DFT results

1. bare Pt(111) surface relative to amorphous SiO2 with 4.1 OH nm⁻², initial uptake of MoCl5 after the inhibitor trimethoxy(propyl)silane (100 Pa; a full layer wherever it stays), precursor pressure at the surface 10 Pa: transition-state theory on r2SCAN+rVV10 (no better than guessing on published processes) (remark: this method missed its lab check on sticking probabilities; first steps on ideal surfaces, not a film's selectivity; one patch of a glass that a learned potential made; the limits are for a further step that takes 1 s or no time; the slab has a lower form; this approach missed its lab check on selectivity; uptake on Pt(111) is rough; uptake on SiO2 may be too low) lower limit of log10 r_uptake(Pt(111)) − log10 r_uptake(SiO2) at 400 °C 0.4, maximum log10 ratio of uptake rates, Pt(111) over SiO2, at 400 °C (upper bound) 1.8